At the r²SCAN level, H_i in a-In-Sn-O (In:Sn = 5:1) (charge state -1, H forms a hydroxyl on an O with two In neighbours (2.06, 2.08 Å), nearest other O 1.48 Å from H) (remark: a learned potential made the glass; this method's wavenumbers just missed their lab check) shows a ν_O-H (harmonic) of 2801 cm^-1, an O-H bond length of 1.008 Å and a Bader charge of the hydrogen atom of 0.63 e.